Tm2ReAl3 (P6_3/mmc) by anisotropic Eliashberg theory in r²SCAN => superconducting transition temperature from anisotropic Eliashberg theory with the r2SCAN functional 0.0 K
BaAl2Ge2 (I4/mmm) by anisotropic Eliashberg theory in r²SCAN => superconducting transition temperature from anisotropic Eliashberg theory with the r2SCAN functional 0.0 K
ScPtAl2 (Cmcm) by anisotropic Eliashberg theory in r²SCAN => superconducting transition temperature from anisotropic Eliashberg theory with the r2SCAN functional 0.0 K
Ba6IrAu (C2) by anisotropic Eliashberg theory in r²SCAN => superconducting transition temperature from anisotropic Eliashberg theory with the r2SCAN functional 0.0 K
ZrMoGe (Cmce) by anisotropic Eliashberg theory in r²SCAN => superconducting transition temperature from anisotropic Eliashberg theory with the r2SCAN functional 6.2 K
Zr2Nb5In (P4/mmm) by anisotropic Eliashberg theory in r²SCAN => superconducting transition temperature from anisotropic Eliashberg theory with the r2SCAN functional 12.2 K
ZrTi2Nb4In (P4/mmm) by anisotropic Eliashberg theory in r²SCAN => superconducting transition temperature from anisotropic Eliashberg theory with the r2SCAN functional 9.3 K
Sc2TcRu (Fm-3m) by anisotropic Eliashberg theory in r²SCAN => superconducting transition temperature from anisotropic Eliashberg theory with the r2SCAN functional 6.9 K
Li6SrCa6 (Immm) by anisotropic Eliashberg theory in r²SCAN => superconducting transition temperature from anisotropic Eliashberg theory with the r2SCAN functional 0.0 K
Ti3NbW2C6 (C2/m) by anisotropic Eliashberg theory in r²SCAN => superconducting transition temperature from anisotropic Eliashberg theory with the r2SCAN functional 11.8 K
Fr2Rb2Se (R-3m) by anisotropic Eliashberg theory in r²SCAN => superconducting transition temperature from anisotropic Eliashberg theory with the r2SCAN functional 0.0 K
ScNiIn (P-62m) by anisotropic Eliashberg theory in r²SCAN => superconducting transition temperature from anisotropic Eliashberg theory with the r2SCAN functional 3.4 K
ScMoC2 (P63/mmc) by anisotropic Eliashberg theory in r²SCAN => superconducting transition temperature from anisotropic Eliashberg theory with the r2SCAN functional 48.9 K
Nb4Sn (Cmmm) by anisotropic Eliashberg theory in r²SCAN => superconducting transition temperature from anisotropic Eliashberg theory with the r2SCAN functional 12.7 K [experimental value: Nb0.8Sn0.2 (alloy, A15 (Cr3O type), Pm-3n): superconducting temperature 5.6 K (highly disordered, fired at 1800 C for 3 h)]
Zr3Sn (Pm-3m) by anisotropic Eliashberg theory in r²SCAN => superconducting transition temperature from anisotropic Eliashberg theory with the r2SCAN functional 7.4 K [experimental value: Zr3Sn (A15, Pm-3n): superconducting temperature 0.92 K (rapidly quenched)]
Zr2Mo2SiC3 (P6_3/mmc) by anisotropic Eliashberg theory in r²SCAN => superconducting transition temperature from anisotropic Eliashberg theory with the r2SCAN functional 18.9 K
Pd3B (Pnma) by anisotropic Eliashberg theory in r²SCAN => superconducting transition temperature from anisotropic Eliashberg theory with the r2SCAN functional 0.0 K
La6YS8 (Fm-3m) by anisotropic Eliashberg theory in r²SCAN => superconducting transition temperature from anisotropic Eliashberg theory with the r2SCAN functional 0.0 K
ScW2C3 (P6_3/mmc) by anisotropic Eliashberg theory in r²SCAN => superconducting transition temperature from anisotropic Eliashberg theory with the r2SCAN functional 7.2 K
TmGaAl (P-6m2) by anisotropic Eliashberg theory in r²SCAN => superconducting transition temperature from anisotropic Eliashberg theory with the r2SCAN functional 0.4 K
kotulskite (palladium monotelluride) by anisotropic Eliashberg theory in r²SCAN => superconducting transition temperature from anisotropic Eliashberg theory with the r2SCAN functional 4.2 K [experimental value: superconducting temperature 3.85 K (NiAs type, depends on preparation and exact stoichiometry)]
ordered TiGe0.25Si0.75 (P2_1/m) by anisotropic Eliashberg theory in r²SCAN => superconducting transition temperature from anisotropic Eliashberg theory with the r2SCAN functional 0.0 K
NbRuSn (F-43m) by anisotropic Eliashberg theory in r²SCAN => superconducting transition temperature from anisotropic Eliashberg theory with the r2SCAN functional 17.0 K
HfTa3Nb4 (Im-3m) by anisotropic Eliashberg theory in r²SCAN => superconducting transition temperature from anisotropic Eliashberg theory with the r2SCAN functional 15.6 K
CaYTe2 (P4/nmm) by anisotropic Eliashberg theory in r²SCAN => superconducting transition temperature from anisotropic Eliashberg theory with the r2SCAN functional 4.1 K
BaAu2Ge2 (I4/mmm) by anisotropic Eliashberg theory in r²SCAN => superconducting transition temperature from anisotropic Eliashberg theory with the r2SCAN functional 2.2 K
Ti2Pt9Sn (P4/mmm) by anisotropic Eliashberg theory in r²SCAN => superconducting transition temperature from anisotropic Eliashberg theory with the r2SCAN functional 0.0 K
Au2In3 (P-3m1) by anisotropic Eliashberg theory in r²SCAN => superconducting transition temperature from anisotropic Eliashberg theory with the r2SCAN functional 1.7 K
HfTa2Nb5 (R-3m) by anisotropic Eliashberg theory in r²SCAN => superconducting transition temperature from anisotropic Eliashberg theory with the r2SCAN functional 12.9 K
half-Heusler ScPtSn by anisotropic Eliashberg theory in r²SCAN => superconducting transition temperature from anisotropic Eliashberg theory with the r2SCAN functional 0.5 K
Sc6O5 (C2/m) by anisotropic Eliashberg theory in r²SCAN => superconducting transition temperature from anisotropic Eliashberg theory with the r2SCAN functional 9.2 K
LaNiGa2 (C2/m) by anisotropic Eliashberg theory in r²SCAN => superconducting transition temperature from anisotropic Eliashberg theory with the r2SCAN functional 5.3 K